Computed values

We ran PBEsol on HSE06 geometries on aluminum-site vanadium in α-aluminum oxide (charge +1, spin 1/2, about C1 symmetry, nucleus: O with 3 Al at 1.87 to 2.00 Å and 1 V at 1.91 Å, 1.91 Å from the atom with the most spin) and found that its isotropic ¹⁷O HFCC is 2.89 MHz, its uniaxial hyperfine constant b of the oxygen-17 nucleus (A∥ = a + 2b) is -6.64 MHz, its eQV_zz/h at the ¹⁷O nucleus is 2.71 MHz and its N↑ − N↓ in the atom's Voronoi cell is 0.035 electrons.
When hafnium-site lanthanum adjacent to the hydrogen interstitial (La_Hf–H_i) in hafnia in #29 (charge -1, spin 1/2, about C1 symmetry, nucleus: O with 4 Hf at 2.10 to 2.29 Å and 1 H at 2.22 Å, 2.22 Å from the atom with the most spin) is calculated with DD-PBE0 on HSE06 geometries (remark: this charge is never the stable one; the electron may be partly the host's own), the isotropic ¹⁷O HFCC is -32.0 MHz, the uniaxial hyperfine constant b of the oxygen-17 nucleus (A∥ = a + 2b) is -7.79 MHz, the eQV_zz/h at the ¹⁷O nucleus is -1.37 MHz and the N↑ − N↓ in the atom's Voronoi cell is 0.047 electrons.
When zirconium-site lanthanum adjacent to an oxygen vacancy (LaZr–VO) in m-zirconium dioxide (charge +2, spin 1/2, on the O site with 3 Zr at a mean 2.09 Å, about C1 symmetry, nucleus: O with 3 Zr at 2.04 to 2.16 Å, 2.77 Å from the atom with the most spin) is calculated with DD-PBE0 on HSE06 geometries, the isotropic ¹⁷O HFCC is -6.34 MHz, the uniaxial hyperfine constant b of the oxygen-17 nucleus (A∥ = a + 2b) is -7.20 MHz, the eQV_zz/h at the ¹⁷O nucleus is -0.92 MHz and the N↑ − N↓ in the atom's Voronoi cell is 0.041 electrons.
We ran DD-PBE0 on HSE06 geometries on Sb on La's site in hexagonal La2O3 in P-3m1 (charge -1, spin 1/2, about Cs symmetry, nucleus: O with 3 La at 2.28 to 2.33 Å, 3.02 Å from the atom with the most spin) (remark: this charge is never the stable one) and found that its isotropic ¹⁷O HFCC is -15.2 MHz, its uniaxial hyperfine constant b of the oxygen-17 nucleus (A∥ = a + 2b) is -2.69 MHz and its N↑ − N↓ in the atom's Voronoi cell is 0.027 electrons.